MS2 gives Ti5HfSi4 in P4/m, #83 a density of states N(E) averaged over approximately EF ± 0.4 eV of 0.731 states/eV per atom.